1. monoclinic (P21/c) HfO2 with Mg on 3.12% of the cation sites and compensating vacancies on 1.56% of the O sites, clamped to the polar phase's (111) plane at +1% biaxial strain, in its own lowest orientation, one quasi-random Hf31MgO63 cell: r2SCAN+rVV10 average Bader charge of Mg 1.76 e, average Bader charge of Hf 2.71 e, average Bader charge of O -1.36 e